Computed values

Crystal & Symmetry & System & Theory & Remark & Result \\
\hline
[LaF$_2$(H$_2$O)$_6$]⁺(aq) & - & singlet complex with a dodecahedral structure & B3LYP-D4/C-PCM with 12 explicit outer waters & - & mean bond length from La to F 2.409 Å; mean bond length from La to water 2.690 Å; number of hydrogen bonds donated to the outer waters 12; number of hydrogen bonds accepted from the outer waters 8 \\
gas-phase dissociative ionization e⁻ + AlCl2(NHMe) → AlCl2⁺ + NHMe + 2 e⁻ & - & - & PBE0-D3(BJ)//ωB97X-D3(BJ) & not checked against measurements & thermochemical threshold energy at 0 K 11.98 eV \\
rhombohedral ZnInGaO$_4$ (indium gallium zinc oxide) & R3m, No. 160 & Ir$_{\mathrm{Ga}}$ & DD-RSH-CAM & - & distance from the Ir atom to its nearest neighbour, O (charge +4) 1.76 Å; displacement of the Ir atom from the lattice site (charge +4) 0.00 Å; distance from the Ir atom to its nearest neighbour, O (charge +3) 1.83 Å; displacement of the Ir atom from the lattice site (charge +3) 0.10 Å; distance from the Ir atom to its nearest neighbour, O (charge +2) 1.87 Å; displacement of the Ir atom from the lattice site (charge +2) 0.01 Å \\
perovskite SrTiO3 with 1 Zr for Ti in 4 formula units & - & (001) film at +1% biaxial strain, space group P1, pseudocubic axes a ≤ b & GGA-PBEsol & the same calculation in PBEsol on the r2SCAN+rVV10 structure missed its lab check; for one orientation of the dopants & optical permittivity along a 5.45; optical permittivity along b 5.44; optical permittivity along c 5.49 \\
a-Si$_3$N$_4$ with 4.3 NH$_2$/nm² and 4.3 NH/nm² & - & reaction N-H* + Ru(EtCp)2 → N-Ru(EtCp)* + EtCpH (Ru(EtCp)2 = bis(ethylcyclopentadienyl)ruthenium) at a full inhibitor layer of acetic acid (bound by AcOH + NH2* → C2H3O2* + NH3; 4.3 per nm²), less one molecule per cell,, 1.16 nm² of surface per supercell & r2SCAN+rVV10 & a spectator ligand has slipped on or left its metal; an unconfirmed saddle; one patch of a glass that a learned potential made; the slab has a lower form & Bader charge of the reacting N atom at the transition state -1.95 e; Bader charge of the reacting H atom at the transition state 0.14 e; Bader charge of the reacting Ru atom at the transition state 0.79 e; Bader charge of the reacting C atom at the transition state -0.13 e \\
the reaction CH2CH* → CH2C* + H* on Ir(211) & - & - & harmonic transition-state theory on rev-vdW-DF2 & this method missed its lab check on barriers & log10 of the forward rate constant in s⁻¹ (200 °C) 8.1; log10 of the forward rate constant in s⁻¹ (300 °C) 9.0; log10 of the forward rate constant in s⁻¹ (400 °C) 9.6; log10 of the backward rate constant in s⁻¹ (300 °C, per site at unit coverages) 6.7 \\
Mg_i in amorphous Si$_2$N$_2$O & - & q = +1, E$_F$ = E$_g$/2 above the VBM, average of the lowest-energy sites of all cells & DD-PBE0 on r2SCAN geometries & not checked against measurements; a learned potential made the glass; the guest binds to a flaw of the glass in some cells; charge or spin leaves the guest in some cells & solution energy (against a free Mg atom) -1.69 eV \\
Pca2₁ ZrO$_2$ with 3.12% Mg on cation sites, compensated by vacancies on 1.56% of O sites & - & film orientation (001), biaxial strain +2%, one Zr$_{31}$MgO$_{63}$ SQS, switching path: uniform, polar ↔ spacer layer swap & HSE06 on r2SCAN+rVV10 geometries & not checked against measurements; the path passes a structure below both polar states; may be too low, as this method's own top may lie elsewhere & switching barrier 9.0 meV per formula unit \\